DFT results

At the r²SCAN level, an O atom (bonded to 1 In, 2 Ga and 1 Zn; 3.94 Å from the defect) at an O vacancy (charge +2; the missing O was bonded to 2 In and 1 Zn; nearest metals In at 2.2 Å, In at 2.4 Å, Zn at 2.6 Å, Zn at 3.7 Å and Zn at 3.7 Å) in low-density a-InGaZnO4 model with ρ = 5.53 g·cm⁻³ (remark: such values missed their lab check; a learned potential made the glass) shows an oxygen-17 quadrupolar coupling C_Q of 4.02 MHz and a quadrupole asymmetry parameter η of 0.10.